First-principles data

At the r2SCAN+rVV10 level, a surface Si atom (bonded to 3 O, and to N of the adsorbate; 1.4 Å below the adsorbate-free surface's top heavy atom) beside reacted SiH(NMe2)3 (split into C4H13N2Si (on O) and C2H6N (on Si)) on dried a-SiO2 with strained, exposed Si atoms and 1.4 free OH groups per nm² (adsorbate coverage of 0.69 per nm²) (remark: one small patch, and a learned potential made the glass; the surface is metastable, as it has a lower form; other products may be lower) shows a shortest bond length Si-O of 1.63 Å, a longest bond length Si-O of 1.64 Å and a bond length Si-N (to the adsorbate) of 1.69 Å.
According to scalar-relativistic r2SCAN, an isolated pair of neutral K and As atoms (lowest electronic state found, the interaction energy over the bare nuclei's repulsion) (remark: not checked against measurements) has a screening function (0.2 Å apart) of 0.255, a screening function (0.25 Å apart) of 0.195, a screening function (0.3 Å apart) of 0.151, a screening function (0.35 Å apart) of 0.121, a screening function (0.4 Å apart) of 0.0994 and a screening function (0.45 Å apart) of 0.0819.
According to scalar-relativistic LDA, the Cd–Hf pair (neutral atoms, isolated) (lowest state found, impact parameter b = 0, vs. E_cm) (remark: not checked against measurements) has a distance of closest approach (at 300 eV) of 0.960 Å, a distance of closest approach (at 1000 eV) of 0.726 Å and a distance of closest approach (at 3000 eV) of 0.535 Å.
At the r2SCAN-D4//ωB97X-D3(BJ) level, gaseous BH(OiPr) (name: hydrido(isopropoxo)boron) (remark: not checked against measurements) shows a vertical ionization energy of 7.85 eV, an adiabatic ionization energy of 6.15 eV, an adiabatic electron affinity of -0.04 eV and an anion vertical detachment energy of 0.23 eV.